Calculated properties

compound & method & electron barrier from the first layer into the second [eV] & computed first layer's gap [eV] & computed second layer's gap [eV] \\
\hline
GaN/AlGaN (Al content 12.5%) heterojunction, strained to Al0.5Ga0.5N (10−10) & HSE06 + spin-orbit coupling & 0.127 & 3.38 & 3.62 \\